Computed values

Compound & Space group & Case & Method & Result \\
\hline
Rh$_4$CoRuMoTa & Amm2 & - & HISS+SOC & near-Fermi-level density of states (DOS, window half-width ≈ 0.4 eV) 0.428 states/eV per atom \\
AlAg$_2$ & P-62m & - & DFT (LDA) & near-Fermi-level density of states (DOS, window half-width ≈ 0.4 eV) 0.264 states/eV per atom \\
RhW$_3$B$_3$ & Cmcm & B$_\text{i}^{0}$ defect, 42 atoms per supercell & r²SCAN+SOC & near-Fermi-level density of states (DOS, window half-width ≈ 0.4 eV) 0.361 states/eV per atom \\
TiAl2 & I41/amd & - & optB88-vdW & near-Fermi-level density of states (DOS, window half-width ≈ 0.4 eV) 0.458 states/eV per atom \\
CuNiMg$_2$ & Fm-3m & - & WC & near-Fermi-level density of states (DOS, window half-width ≈ 0.4 eV) 0.440 states/eV per atom \\
Sn$_2$Ge$_5$C & Pm & V$_\text{Ge}^{0}$ defect (site 4 of 5), 32 atoms per supercell & DFT-PBEsol & near-Fermi-level density of states (DOS, window half-width ≈ 0.4 eV) 0.252 states/eV per atom \\
BaMg2Ag2Ga2 & R-3m & Zn substituting for Ga, 1 in 8 & r²SCAN+D3(BJ) & near-Fermi-level density of states (DOS, window half-width ≈ 0.4 eV) 0.494 states/eV per atom \\
NbTi$_2$HfN$_4$ & P4mm & V$_\text{Ti}^{0}$ defect (site 1 of 2), 32 atoms per supercell & DFT-r2SCAN & near-Fermi-level density of states (DOS, window half-width ≈ 0.4 eV) 0.377 states/eV per atom \\
SnSi4CGe4 & I-4m2 & B substituting for C, 1 in 5 & r²SCAN+SOC & near-Fermi-level density of states (DOS, window half-width ≈ 0.4 eV) 0.117 states/eV per atom \\
Cu$_3$MgBa$_2$As$_4$ & P-4m2 & - & HSE03 & near-Fermi-level density of states (DOS, window half-width ≈ 0.4 eV) 0.174 states/eV per atom \\
AuAg2 & I4/mmm & Cu substituting for Ag, 1 in 18 & DFT-HSE06 & near-Fermi-level density of states (DOS, window half-width ≈ 0.4 eV) 0.247 states/eV per atom \\
Ni3In & P63/mmc & Al substituting for In, 1 in 6 & DFT-r2SCAN & near-Fermi-level density of states (DOS, window half-width ≈ 0.4 eV) 0.827 states/eV per atom; spin polarization P close to the Fermi level -42.57 %; largest local spin magnetic moment μ$_{spin}$ 0.313 μB \\